First-principles data

formula; symmetry; case; method; remark; mean dopant–neighbour distance over the 8 closest atoms [Å]
La₄CuO₇; C2/m, No. 12; Hf_La defect (8-fold site), doped with 25% hafnium; r²SCAN; doubtful: the result may have an error that comes from the set-up or the analysis; 2.580